First-principles data

Crystal & System & Theory & Remark & ²⁷Al isotropic hyperfine coupling constant [MHz] & Axial part b of the aluminum-27 hyperfine interaction (A∥ = A$_{iso}$ + 2b) [MHz] \\
\hline
wurtzite aluminum nitride & $\mathrm{Zr_{Al}}$-$\mathrm{Ti_{Al}}$, charge 0, spin 1, about Cs symmetry, nucleus: Al with 4 N at 1.88 to 1.91 Å, 3.02 Å from the atom with the most spin, mean of 2 alike & r2SCAN on HSE06 geometries & the ground state is unsure; the isotropic part lacks core polarization & 5.04 & 0.50 \\